Simulation summary

Q: What does transition-state theory on rev-vdW-DF2//r²SCAN+rVV10 give for the reaction O-H* + SiH2I2 → O-SiH2I* + HI on a-SiO2 slab with 4.1 surface OH per nm² (1.45 nm² cell, gas at 10 Pa) (remark: this method missed its lab check on sticking probabilities; one patch of a glass that a learned potential made; the slab has a lower form)?
A: The Arrhenius activation energy at 250 °C, relative to the adsorbed state is 0.88 eV, the log10 of the forward rate constant from the adsorbed state (s⁻¹) at 250 °C is 3.1, the log k_b (base 10, backward reaction, s⁻¹) at 250 °C is 3.0 and the base-10 logarithm of the reactive sticking coefficient, 250 °C is -8.2.

Task: estimate the transition-state theory on r²SCAN+rVV10 result for the reaction Mo(CO)6 → Mo(CO)5* + CO at a full inhibitor layer of methanesulfonic acid (bound by MeSO3H + NH2* → CH3SO3* + NH3; 3.4 per nm²), less one molecule per cell, on a-Si3N4 surface bearing 4.3 NH2 groups and 4.3 NH groups per nm² (1.16 nm² cell, gas at 10 Pa) (remark: not checked against measurements; its edge-sharing tetrahedra may be unusually reactive; one patch of a glass that a learned potential made; the slab has a lower form; with estimated vibrations).
Answer: Arrhenius activation energy at 250 °C, relative to the adsorbed state 1.50 eV, log10(A / s⁻¹) for the reaction from the adsorbed state at 250 °C 12.1, log10 of the forward rate constant from the adsorbed state (s⁻¹) at 250 °C -2.4, log k_b (base 10, backward reaction, s⁻¹) at 250 °C 7.3 and base-10 logarithm of the reactive sticking coefficient, 250 °C -13.2